DFT results

[one-shot HSE06 on r²SCAN+rVV10 orbitals and geometries] isolated slab with 6 metal-atom layers built from bulk P21/c ZrO2 in the (-111) orientation, 2x1 slab supercell without adsorbates (remark: not checked against measurements; the k-mesh can miss a band edge): average bulk-based EA of the two surfaces = 2.58 eV
[ωB97M-V/C-PCM//B3LYP-D4] aqueous reaction of [B(OH)2F-F]⁻ with H2O, aided by HF, that breaks the B–F bond, 3 additional explicit water molecules, 1 M etchant, dissociative pathway (remark: this method missed its lab check): Δ‡G at 25 °C (greatest increase from the reactants or any preceding local minimum) = 62.0 kJ/mol, log10 of the reaction rate per bond in 1/s from the Eyring equation at 25 °C with 1 M etchant = 1.9
[B2GP-PLYP-D3(BJ)//ωB97X-D3(BJ)] ionizing electron–W(CO)2 collision producing W(CO) + CO⁺ + 2e in the gas phase (remark: not checked against measurements; a ground state's spin is unsure): thermodynamic threshold energy at 0 K = 16.60 eV
[DFT-HSE06] +2 charged peroxide defect (self-trapped holes) in amorphous indium gallium zinc oxide (In:Ga:Zn = 1:3:2), on atoms within a few Å of an O site at the top of the valence band, originally bonded to Ga at 1.91 Å, Zn at 1.94 Å, In at 2.02 Å, Fermi level at the conduction band minimum, against the perfect film (remark: a learned potential made the glass; not checked against measurements, and a related check on crystals missed; one site in one model): E_f (q = +2) = 4.63 eV
[DFT-PBEsol] cubic Y2O3 (Ia-3), Ti migration by the vacancy mechanism, path: the lowest for long-range travel, on Y's site, paired with a vacancy of Y, charge -2 (remark: a rival form or path lies close; not checked against measurements): volume of migration, defined as +∂Em/∂p = 5.0 Å³, lowest slope of migration energy vs. tensile biaxial strain in the (001) plane among hop orientations = -231 meV/%, rate of change of the diffusion barrier with equibiaxial tensile strain in the (001) plane, highest value over orientations = 115 meV/%, (∂Em/∂ε)_min over orientations, uniaxial stress along [110], tension positive = -152 meV/%, upper limit over orientations of the slope of hopping barrier versus tensile strain, uniaxial loading along [110] = 56 meV/%
[r²SCAN-D4//ωB97X-D3(BJ)] gas-phase dissociative electron attachment e⁻ + La(iPr-fmd) → La⁻ + iPr-fmd, iPr-fmd: N,N'-diisopropylformamidinato (remark: not checked against measurements; a ground state's spin is unsure; an atom's spin-orbit lowering may be too small): thermodynamic threshold energy at 0 K = 3.52 eV
[ωB97X-D3(BJ)] gaseous SbCl⁺, doublet, cation of: antimony monochloride: Sb–Cl distance = 2.222 Å
[r²SCAN+rVV10] zinc blende Al0.67Sc0.33N with Ca on 2.08% of the cation sites and O on 2.08% of the anion sites, stress-free, one quasi-random Al31Sc16CaN47O cell (remark: not checked against measurements): E − Ewz = 115.0 meV per formula unit
[r²SCAN + dilute-defect thermodynamics] HfSi2 (Cmcm), 0.2 at.% excess Hf (remark: this method missed its lab check on diffusion in compounds; a lower path may exist): effective activation energy of Hf vacancy diffusion along the c axis at 300 °C (formation + migration) = 7.43 eV, apparent c-axis diffusion activation energy at 300 °C, Si antisite–vacancy complex mechanism, formation plus migration = 9.08 eV, Q2V,eff (∥ c, 300 °C), E_f,2V + Em,2V = 4.51 eV, effective activation energy of Hf interstitial diffusion along the c axis at 300 °C (formation + migration) = 6.37 eV
[r²SCAN+rVV10] free-standing (011) slab of polar orthorhombic (Pca21) HfO2 with 6 cation layers, polar direction c, 37 Å² surface cell with 1 H⁺ attached to the negative face and 1 OH⁻ to the positive face (remark: the same calculation in HSE06 missed its lab check; sensitive to the arrangement of H; the k-mesh can miss a band edge): ionization energy from the bulk VBM at the positive polar surface = 7.45 eV, IE from the bulk valence band edge (P⁻ face) = 6.27 eV
[HSE06 on r²SCAN+rVV10 geometries] monoclinic (P21/c) Hf0.5Zr0.5O2 with Ca on 3.12% of the cation sites and compensating vacancies on 1.56% of the O sites, clamped to the polar phase's (111) plane at +3% biaxial strain, in its own lowest orientation, one quasi-random Zr16Hf15CaO63 cell (remark: not checked against measurements): calculated bandgap energy (counting any defect levels) = 5.17 eV
[r²SCAN on HSE06 geometries] zincblende GaAs (F-43m), C interstitial defect (C_i), charge 0, spin 1, about Cs symmetry, nucleus: Ga with 1 C at 1.97 Å and 3 As at 2.43 to 2.54 Å, 1.97 Å from the atom with the most spin, the lower in isotropic coupling's size of 2 such: N↑ − N↓ in the atom's Voronoi cell = 0.019 electrons